Computed values

Crystal & Space group & Theory & Remark & Result \\
\hline
CdZn$_5$Se$_6$ & R3m & DFT-r2SCAN & - & volume 23.7 Å³/atom \\
Cs$_2$PbSb$_2$ & Ibam & DFT-PBEsol & doubtful: the gap is so narrow that the bands may be inverted & hole mass (harmonic mean over directions) 0.713 m_e \\